Hf4Ge4SeS3 (space group I4mm, No. 107)
functional: HSE06
energy of mixing from HfGeSe and HfGeS in the P4/nmm structure: 10.40 meV/atom

Hf2Ge2SeS (space group P4mm, No. 99)
functional: LDA
energy of mixing from HfGeSe and HfGeS in the P4/nmm structure: 12.96 meV/atom